DFT results

Sc_Bi in BiSbTe3 [P2/m] (alloy with ordered site occupancies) was studied in r2SCAN+rVV10, where its distance from the Sc atom to its nearest neighbour, Te (charge 0) equals 2.96 Å and its displacement of the Sc atom from the lattice site (charge 0) equals 0.22 Å. The band of the rock of NH2 bonded to Al (6 modes per cell) at the reacting site before the step N-H* + HfCl4 → N-HfCl3* + HCl on AlN(10-10), with one NH2 on each top Al and one H on each top N (0.9 nm² cell) was studied in rev-vdW-DF2 (remark: not checked against measurements), where its infrared intensity (per cell, field normal to the surface) equals 67 km/mol. Within r2SCAN ΔSCF on r2SCAN+rVV10 geometries, a surface Ir atom (bonded to 9 Ir, and to Ru of the adsorbate; 1.2 Å below the adsorbate-free surface's top heavy atom; one of 2 alike) beside the adsorbed product of the step Ru(EtCp)2 → Ru(EtCp)* + EtCp* on Ir(111), with a quarter layer of O in fcc hollows (2×2) (coverage 0.98 per nm²) (remark: its lab check passed, but had no case like this; the product may have lower forms) is found to have a core-level Ir 4f7/2 binding energy (from the Fermi level, calibrated to one measured line) of 60.32 eV, a core-level Ir 4f7/2 binding-energy shift (relative to the substrate's own line) of -0.49 eV, an initial-state part of the Ir 4f7/2 shift (relative to the substrate's own line) of -0.50 eV and a final-state (screening) part of the Ir 4f7/2 shift (relative to the substrate's own line) of 0.01 eV. Within r2SCAN+rVV10, initially bare NiSi(010), in the setting Pnma, whose b is the shortest axis, after adsorbing 0.9 N per nm² (1.13 nm² cell) (remark: a rebuilt layer, which a real surface needn't reach; from a provisional projection; the starting surface has a lower form) is found to have a mean ICOHP of the intact back bonds to Si before the modification (surface Ni bonded to 1 N of the added atoms) of -1.94 eV and a mean ICOHP of the intact back bonds to Si after the modification (surface Ni bonded to 1 N of the added atoms) of -1.87 eV. A C atom (bonded to 2 H, N and C; C-N 1.49 Å, C-C 1.52 Å) of intact adsorbed SiH2(NEt2)2 on clean β-Si3N4(0001) surface (at a coverage of 0.67/nm²) was studied in HSE06 ΔSCF on r2SCAN+rVV10 geometries (remark: its lab check passed, but had no case like this; the surface is metastable, as it has a lower form; partly dissociated, with a bond stretched by over 18%; at best metastable, as a reacted form is lower), where its core-level C 1s binding energy (from the vacuum level of the adsorbate-free surface, calibrated to one measured line) equals 290.80 eV. the Mo/o-ZrO2/Mo stack in short circuit ((001)-oriented Pca2_1 film, (110)-oriented metal) (8 cation planes thick, bcc Mo strained to fit the film, abrupt single-domain model, polarization counted from cubic fluorite, with 1 O removed for each outermost cation at its top interface, polarized away from the top interface, planes counted from the interface that the polarization points away from) was studied in r2SCAN+rVV10 (remark: not checked against measurements), where its mean cation Bader charge in cation plane 7 equals 2.67 e and its mean cation Bader charge in cation plane 8 equals 2.24 e. layered hexagonal AlN co-doped with 8.33 cat% Be and 8.33 cat% Si, held flat (cell and ions relaxed to zero stress, single Al40Be4Si4N48 SQS cell) was studied in HSE06 on r2SCAN+rVV10 geometries (remark: not checked against measurements), where its energy relative to the wurtzite phase equals 238.2 meV per formula unit. Within PBEsol on HSE06 geometries, an Au_Si-Sb_Si pair in diamond cubic silicon (charge 0, spin 1, about C3v symmetry, nucleus: Si with 4 Si at 2.36 Å, 5.9 Å from the atom with the most spin, mean of 6 alike) (remark: the ground state is unsure; the isotropic part lacks core polarization) is found to have an isotropic ²⁹Si hyperfine coupling a of -11.8 MHz and an axial ²⁹Si hyperfine coupling b (A∥ = a + 2b) of -2.13 MHz. the Al(CH3)2–F bond-breaking step Al(CH3)2F* → Al(CH3)2* + F* on Al-terminated D023-ZrAl3(110) was studied in RPBE//rev-vdW-DF2, where its activation barrier from the adsorbed reactant equals 0.42 eV and its energy of the transition state relative to the gas-phase reactant equals -0.36 eV. Y on La's site next to interstitial O in hexagonal La2O3 [P-3m1] (charge -1, spin 1/2, about Cs symmetry, nucleus: O with 1 O at 2.09 Å, 1 Y at 2.17 Å and 2 La at 2.39 Å, part of the defect and with the most spin) was studied in HSE06 (remark: this charge is never the stable one), where its isotropic ¹⁷O hyperfine coupling a equals -92.0 MHz, its axial ¹⁷O hyperfine coupling b (A∥ = a + 2b) equals -85.5 MHz, its quadrupole coupling eQVzz/h of ¹⁷O equals -8.85 MHz, its field-gradient asymmetry η equals 0.09, its net spin on the atom (in its Voronoi cell) equals 0.540 electrons and its net s spin on the atom (in its PAW sphere) equals 0.015 electrons. Within r2SCAN, Os dissolved in rhodium aluminide [Pm-3m] (chemical potentials bounded by the elemental phases or spontaneous vacancy formation, competing compounds not considered) (remark: this method missed its lab check; this route is in doubt) is found to have an equilibrium activation energy of diffusion by Al vacancies, from its most stable site (Rh-rich) of 3.61 eV and an equilibrium activation energy of diffusion by Al vacancies, from its most stable site (Al-rich) of 8.96 eV. ruthenium monosilicide [Pm-3m] (under [211] uniaxial tensile stress) was studied in PBEsol, where its true tensile stress (at 1% tensile strain) equals 2.41 GPa, its true tensile stress (at 2.5% tensile strain) equals 6.11 GPa and its true tensile stress (at 5% tensile strain) equals 11.5 GPa. Within RPBE on rescaled rev-vdW-DF2 geometries, O out-diffusion at the stepped Ru(10-15) surface (initial state: most stable site 2.15–4.3 Å deep, final state: most stable subsurface site down to 2.15 Å, moving atom: the most weakly adsorbed of 15 O per cell (14.8 nm⁻²), others remain adsorbed) (remark: not checked against measurements) is found to have an overall barrier (without zero-point energy) of 1.39 eV. Sn randomly substituted for W in tungsten [Im-3m] (6.0 defects per 100 lattice sites) was studied in r2SCAN on PBEsol geometries, where its density of states at the Fermi level equals 0.37 states/(eV atom). Mo(CO)6 (g) + 3 H2O (g) = Mo (s) + 3 CO2 (g) + 3 CO (g) + 3 H2 (g) was studied in r2SCAN+rVV10//rev-vdW-DF2 (remark: this method missed its lab check, putting depositions too far uphill), where its electronic reaction energy equals 3.02 eV, its reaction free energy with each gas at 1 bar (200 °C) equals -0.50 eV, its reaction free energy with each gas at 1 bar (300 °C) equals -1.10 eV and its reaction free energy with each gas at 1 bar (400 °C) equals -1.69 eV. Ge-H bond oxidation by H2O2 with HCl in aqueous solution, GeH2(SiH3)-H cluster model of SiGe (+3 explicit H2O, [preassociated etchant] = 1 M, one-step oxidation) was studied in r2SCAN-D4/SMD//B3LYP-D4 (remark: this method missed its lab check), where its Gibbs energy of the reactant complex relative to the separated reactants (25 °C) equals 27.9 kJ/mol, its Gibbs energy of the transition state relative to the separated reactants (Ge-O forms, H-O forms, Ge-H breaks and O-O breaks, 25 °C) equals 75.1 kJ/mol and its Gibbs energy of the product complex relative to the separated reactants (25 °C) equals -347.7 kJ/mol.